Simulation summary

| Crystal | System | Functional | Remark | (0/-1) charge transition level above the a-HfO2 VBM [eV] | E_CBM(a-HfO2) − ε(0/-1) [eV] | (0/-1) charge transition level above the a-SiO2 VBM [eV] | E_CBM(a-SiO2) − ε(0/-1) [eV] |
|---|---|---|---|---|---|---|---|
| magnesium on the hafnium site near the interface of a-HfO2 on a-SiO2 | 0.2 Å into the amorphous SiO2 from interface 2, at a site bonded to 7 O | HSE06 hybrid DFT | one site in one model; a metastable level; includes a wider rearrangement of the stack; involves a charge at which the stack's own anions bond to each other; not converged with the cell's size; this method missed its lab check | 2.05 | 3.50 | 2.52 | 4.95 |